According to DFT-r2SCAN, MgSnO3 in R32, No. 155 has a density of 5.64 g/cm³, an energy above competing phases of 22 meV/atom and a cohesive energy of 4.99 eV/atom.